Pt2HfAl [P6_3/mmc, hexagonal] by DFT-PBEsol => resistivity of a square wire of width 8 nm at room temperature 30.9 uOhm cm
LiAg6In [Fm-3m, cubic] by DFT-PBEsol => resistivity of a square wire of width 8 nm at room temperature 18.6 uOhm cm
K2PtC6Sb2 [P-3m1, trigonal] by DFT-PBEsol => resistivity of a square wire of width 8 nm at room temperature 29.1 uOhm cm
SrRhHgH [P-6m2] by DFT-PBEsol => resistivity of a square wire of width 8 nm at room temperature 14.6 uOhm cm
SrHgSi [P63/mmc] by DFT-PBEsol => resistivity of a square wire of width 8 nm at room temperature 99.6 uOhm cm
LuRu [Pm-3m, cubic] by DFT-PBEsol => resistivity of a square wire of width 8 nm at room temperature 15.2 uOhm cm
Ti2AlN [P6_3/mmc, hexagonal] by DFT-PBEsol => resistivity of a square wire of width 8 nm at room temperature 30.4 uOhm cm
Hf3Zr3NiTe2 [P-62m, hexagonal] by DFT-PBEsol => resistivity of a square wire of width 8 nm at room temperature 17.5 uOhm cm
zirconium sulfocarbide [R-3m, rhombohedral] by DFT-PBEsol => resistivity of a square wire of width 8 nm at room temperature 36.1 uOhm cm
zirconium monogermanide [Cmcm, orthorhombic] by DFT-PBEsol => resistivity of a square wire of width 8 nm at room temperature 43.2 uOhm cm
TiMo3 [Fm-3m, cubic] by DFT-PBEsol => resistivity of a square wire of width 8 nm at room temperature 16.5 uOhm cm, phonon-limited mass resistivity at room temperature 64.2 μΩ cm g/cm³
LiAl2 [I4/mmm, tetragonal] by DFT-PBEsol => resistivity of a square wire of width 8 nm at room temperature 11.5 uOhm cm